Calculated properties

Crystal & Space group & Functional & Result \\
\hline
Li$_3$Pm$_2$DySe$_6$ (lithium promethium dysprosium selenide) & C2/m, no. 12 & r²SCAN & DOS effective mass m$_d$* of the conduction band 1.1 m_e; effective density of states for electrons at T = 300 K 3e+19 per cm³; spacing of the two lowest CBs 0.53 eV; hole mass 0.75 m_e; hole density-of-states effective mass 1.7 m_e; effective DOS N$_v$ (T = 300 K) 5.8e+19 per cm³ \\
Rb$_2$ClF$_6$ & I4/mmm, no. 139 & r²SCAN & DOS effective mass m$_d$* of the conduction band 22 m_e; effective density of states for electrons at T = 300 K 2.6e+21 per cm³; separation between the lowest conduction band and the next one of the same spin 2.26 eV; hole density-of-states effective mass 31 m_e; effective DOS N$_v$ (T = 300 K) 4.3e+21 per cm³; valence-band separation E$_{v1}$ − E$_{v2}$ within the VBM spin channel 0.22 eV \\